aniline adsorbed on amorphous HfO2 with 6.7 F per nm², associative (non-dissociative) adsorption at 0.84 nm⁻²
functional: r²SCAN+rVV10
remark: one small patch, and a learned potential made the glass; the surface is metastable, as it has a lower form
total Bader charge summed over the adsorbate atoms, net of nuclear charge: 0.13 e
vacuum level shift upon adsorption: -0.90 eV

reaction [SiO(OH)3]⁻ + C3H6O3 ⇌ [Si(C3H4O3)(OH)3]⁻ + H2O in aqueous solution, ligand, in any protonation state: L-lactate
functional: r²SCAN-D4/SMD//B3LYP-D4 with no outer waters
remark: not checked against measurements, and ωB97M-V/SMD's mean absolute error on binding constants is 8.1 log units
base-10 logarithm of the equilibrium constant at 25 °C: 9.9

Ti in P6_3/mmc, no. 194, oxygen atoms inserted at random interstitial positions, N_defects/N_sites = 12.0/100
functional: PBEsol
D_calc: 4.82 g/cc
volume change relative to the perfect crystal with the same number of lattice sites (uncertainty at least 0.5 percentage points): 2.5 %

quartz (SiO2) in P3_221, no. 154, H_i–Sn_Si, charge -1, atom: Sn with 3 O at 2.04 to 2.08 Å, part of the defect
functional: PBEsol ΔSCF on r²SCAN geometries
remark: such values missed their lab check, which had only other elements
Sn 3d XPS chemical shift vs. Sn on the Si site (q = 0): -2.87 eV

clean α-Al2O3(0001) slab, C atom (bonded to H, 2 C and Mg; C-C 1.40 to 1.45 Å, C-Mg 2.50 Å) of intact adsorbed MgCp2, coverage = 0.73/nm2
functional: HSE06 ΔSCF on r²SCAN+rVV10 geometries
remark: not checked against measurements; partly dissociated, with a bond stretched by over 18%
C 1s core-level shift with respect to C bound to H, 2 C and Mg in gas-phase magnesocene: -1.17 eV

aqueous conversion of [Te(OH)3(H2O)2]⁺ (distorted square pyramidal, singlet) to [Te(OH)3(H2O)3]⁺ (octahedral, singlet), reaction balanced with liquid water
functional: ωB97M-V/SMD//B3LYP-D4 with no outer waters
remark: not checked against measurements
standard Gibbs energy change at 25 °C: 5.6 kJ mol⁻¹

gas-phase dissociation Ru(allyl)Cl(CO)3⁺ → Ru(allyl)(CO)3 + Cl⁺
functional: ωB97M-V//ωB97X-D3(BJ)
remark: not checked against measurements
reaction energy for dissociation at 0 K: 8.10 eV

gaseous Ir(NMe2), name: (dimethylamido)iridium
functional: B2GP-PLYP-D3(BJ)//ωB97X-D3(BJ)
remark: the singlet is spin-contaminated, so the true gap is probably about twice this
singlet–triplet electronic energy gap (ES − ET): 0.24 eV

antipolar orthorhombic (Pbca) HfO2 with Ca on 3.12% of the cation sites and compensating vacancies on 1.56% of the O sites, clamped to the polar phase's (001) plane at +1% biaxial strain, in its own lowest orientation, one quasi-random Hf31CaO63 cell
functional: r²SCAN+rVV10
remark: not checked against measurements
calculated E_gap (counting any defect levels): 4.39 eV

lone Pt atom on a substrate-free pristine 1H-MoS2 single layer, at the site where it adsorbs
functional: r²SCAN+rVV10
net Bader charge of Pt: 0.09 e
m_Hirshfeld(Pt): 0.00 μ_B
net spin moment: 0 μ_B
minimum Pt–S distance: 2.28 angstrom
minimum Pt–Mo distance: 2.71 angstrom

OH adsorbed on Si(100)-(2×1), with one NH2 and one H on each dimer, and every NH2 on the same side of the row, coverage 0.85 per nm², intact
functional: r²SCAN+rVV10
remark: not checked against measurements; a bond of the surface opens
adsorption energy E_ads (negative = exothermic): -2.93 eV

an adlayer of atomic Cl on Si-terminated IrSi(011) (axes b < a < c), 1.57 nm² cell
functional: optB88-vdW//rev-vdW-DF2
remark: not checked against measurements; the surface itself rearranges; may be far too high, as forms that rebuild the surface were set aside
average formation energy per adsorbate at a coverage of 12.7 nm⁻², relative to gas-phase Cl2: -1.26 eV
average formation energy per adsorbate at a coverage of 13.3 nm⁻², relative to gas-phase Cl2: -1.16 eV

WCl5/H(1 ML, fcc)/Ru(0001), associative (non-dissociative) adsorption at 0.99 nm⁻²
functional: r²SCAN+rVV10
total Bader charge summed over the adsorbate atoms, net of nuclear charge: -0.18 e
work function shift upon adsorption: 0.37 eV
absolute value of the Hirshfeld magnetic moment on the adsorbate: 1.15 μ_B

gas-phase abstraction Si(CH3)3(N(CH3)2) + CH3 → Si(CH3)3(N(CH2)(CH3)) + CH4
functional: ωB97X-D3(BJ)
length of the reacting C–H bond in the first reactant: 1.10 angstrom
MBO(C–H) for the reacting bond in the first reactant: 0.96
reaction-centre C charge in the first reactant by Hirshfeld partitioning: -0.07 e

H_i in a-In-Ga-O (In:Ga = 1:5), structure 7, 180 atoms per cell
functional: HISS
remark: a learned potential made the glass; not checked against measurements
conduction band minimum minus the (+1/-1) transition level from the lowest formation energy over sites in each charge state (only the hydride included for -1): -0.18 eV
defect level +1/-1 below EC (positive = below the CBM), with each charge state at its minimum-energy site: -0.16 eV

dissociative electron capture by gaseous RuH(CO) to give Ru(CO) + H⁻
functional: r²SCAN-D4//ωB97X-D3(BJ)
remark: not checked against measurements
0 K thermochemical threshold energy: 2.16 eV

underdense amorphous InGaZnO4 of density 5.53 g/cm³, In atom (bonded to 5 O; 2.68 Å from the defect) at an O vacancy holding two H (charge +2; as one H on metal and a hydroxyl; the missing O was bonded to 1 In, 1 Ga and 1 Zn; nearest metals Zn at 1.9 Å, In at 2.1 Å, Ga at 2.7 Å, Zn at 3.4 Å and Zn at 3.4 Å)
functional: LAK on r²SCAN geometries
remark: such values missed their lab check, which had only other elements; a learned potential made the glass
¹¹⁵In quadrupole coupling C_Q (eQV_zz/h): 380 MHz

bilayer of WSSe (Se-W-S from the bottom) on WSe2 sliding from AbA BaB to AbA CbC stacking, stacking written from the bottom layer up, anion sites capitalized, lattice mismatch fully accommodated by strain
functional: LDA
remark: not checked against measurements; the LDA lacks long-range dispersion
AbA BaB interlayer binding energy: 13.54 meV/Å^2

a-GaZnO (Ga:Zn = 1:5), Zn atom (bonded to 4 O at 1.89 to 2.01 Å), melt-quench model no. 1, without defects
functional: LAK on r²SCAN geometries
remark: such values missed their lab check; a learned potential made the glass
⁶⁷Zn NQCC (C_Q): -16.4 MHz

a free-standing (100) film of 6 cation layers cut from monoclinic (P21/c) ZrO2, at -3% biaxial strain, bare
functional: one-shot HSE06 on r²SCAN+rVV10 orbitals and geometries
remark: not checked against measurements; the k-mesh can miss a band edge
Eea relative to the bulk conduction-band edge (mean of both sides): 2.81 eV

amorphous In2O3, hydroxyl's O at interstitial H (charge +1)
functional: LAK on r²SCAN geometries
remark: such values missed their lab check; a learned potential made the glass; some sites aren't minima in HSE06; some sites include a lasting rearrangement of the glass
unsigned ¹⁷O QCC (C_Q), avg. of 16 sites: 5.56 MHz
lowest absolute value of C_Q(¹⁷O) across 16 sites: 3.15 MHz
¹⁷O NMR quadrupolar coupling magnitude abs(C_Q), highest of 16 sites: 6.78 MHz
¹⁷O NQCC (C_Q) magnitude scatter (1σ, N = 16 sites): 0.94 MHz
size of the quadrupole coupling C_Q of ¹⁷O (mean over the 4 sites where it's bonded to 2 In): 5.51 MHz
size of the quadrupole coupling C_Q of ¹⁷O (mean over the 11 sites where it's bonded to 3 In): 5.61 MHz

surface reaction Si(CH3)2(OC(CH3)(CHC(CH3)(O)))(ads) → acac(ads) + Si(CH3)2(ads) on Mo(110), acac: acetylacetonate
functional: harmonic transition-state theory on rev-vdW-DF2
remark: this method missed its lab check on barriers
log10(kf/s⁻¹) at 200 °C: 12.1
log10(kf/s⁻¹) at 300 °C: 12.2
log10(kf/s⁻¹) at 400 °C: 12.4
common logarithm of the rate constant of the back reaction in s⁻¹ per site, at 300 °C and unit coverages: 8.8

Zr2Ni2In in P4/mbm, r2SCAN structure
functional: PBEsol + Boltzmann transport with a constant mean free path
remark: the same calculation in r2SCAN missed its lab check; so anisotropic that a polycrystal's value can lie far from the mean
Hall carrier density at 295 K from the absolute value of the average Hall coefficient: 1.96 ×10²² cm⁻³
μH/λ at 295 K (mean free path λ in nm): 2.06 cm²/(V s)

4H-SiC, Ru hopping between interstitial positions, path: the lowest for long-range travel within one plane, charge +2
functional: HSE06
remark: a rival form or path lies close; not checked against measurements
lowest principal value of the migration dipole tensor, P_saddle − ⟨P_ground⟩ with the ground state averaged over its orientations (positive when it dilates the lattice): -1.4 eV
intermediate principal value of the saddle-point elastic dipole tensor relative to the orientation-averaged ground state (positive = expansive): 8.1 eV
highest principal value of the activation elastic dipole tensor (saddle point minus orientation-averaged ground state, positive for expansion): 18.6 eV

CH3* ⟶ CH2* + H* at the Si-terminated (011) facet of RhSi (MnP structure type, lattice constants b < a < c)
functional: harmonic transition-state theory on r²SCAN+rVV10//rev-vdW-DF2
remark: the same calculation in rev-vdW-DF2 missed its lab check on barriers
log10(kf/s⁻¹) at 200 °C: -0.9
log10(kf/s⁻¹) at 300 °C: 1.4
log10(kf/s⁻¹) at 400 °C: 3.0
common logarithm of the rate constant of the back reaction in s⁻¹ per site, at 300 °C and unit coverages: 8.7

neutral Si–N hydrolysis of SiH(OH)2-NHSiH3 (Si3N4 cluster model) in water, extra explicit H2O: 3, medium: pure water, mechanism: direct with no adduct
functional: DLPNO-CCSD(T)/CBS//B3LYP-D4 plus ωB97M-V/SMD solvation
remark: this method missed its lab check
ΔGRC relative to isolated reactants (T = 25 °C): 16.5 kJ mol⁻¹
Gibbs energy of activation Δ‡G with respect to the separate reactants (Si-O forms as Si-N breaks, transfer of 3 H, T = 25 °C): 91.8 kJ mol⁻¹
relative Gibbs energy of the post-reaction complex (25 °C, separated reactants as zero): -14.0 kJ mol⁻¹

the gas-phase dissociative ionization e⁻ + GeFI2 → GeFI⁺ + I + 2 e⁻
functional: CCSD(T)//ωB97X-D3(BJ)
remark: not checked against measurements
0 K thermochemical threshold energy: 10.14 eV

reaction [NbO(OH)4(H2O)]⁻ + C2H4O2 ⇌ [NbO(C2H3O2)(OH)3(H2O)]⁻ + H2O in aqueous solution, ligand, in any protonation state: acetate
functional: PBE0-D3(BJ)/SMD//B3LYP-D4 with 12 explicit outer waters
remark: not checked against measurements, and ωB97M-V/SMD's mean absolute error on binding constants is 1.8 log units
base-10 logarithm of the equilibrium constant at 25 °C: 4.6

Ga-substituted ZnO (P63mc, Zn-site dopant fraction 2.08%, dopant density 8.8×10²⁰ cm⁻³), neutral dopants arranged periodically, fixed undoped r2SCAN cell, without spin-orbit interaction
functional: TASK on r²SCAN geometries
remark: the same calculation in HSE06 missed its lab check
calculated change in the gap between the host-like VBM and CBM on doping: -0.073 eV

a single Ru adatom on Co(0001) with Pb in a quarter of its top layer
functional: r²SCAN+rVV10
remark: not checked against measurements; the adatom is metastable, as it's lower once it enters or rearranges the surface; the added element's arrangement is assumed
ΔE_hop, easy direction: 0.940 eV
energy barrier for the exchange mechanism with a surface atom: 1.151 eV

Al5W in P6_322, no. 182, (11-20) single crystal, in-plane transport perpendicular to [1-100], fully diffuse surface scattering (p = 0)
functional: r²SCAN + a Boltzmann size-effect model
remark: not checked against measurements; its bulk resistivity comes from a calculation that missed its lab check
ρ(295 K) of a square wire, w = h = 5 nm: 92.5 uOhm cm
ρ(295 K) of a square wire, w = h = 10 nm: 52.0 uOhm cm
ρ(295 K) of a square wire, w = h = 20 nm: 31.8 uOhm cm

Cl–Cl pair (neutral atoms, isolated), lowest-energy electronic solution found, classical scattering integral over the repulsive part of the pair potential, energy as ECM
functional: scalar-relativistic MP2
remark: not checked against measurements
cross section for momentum transfer at an energy of 100 eV: 3.29 Å²
cross section for momentum transfer at an energy of 300 eV: 1.92 Å²
cross section for momentum transfer at an energy of 1000 eV: 0.829 Å²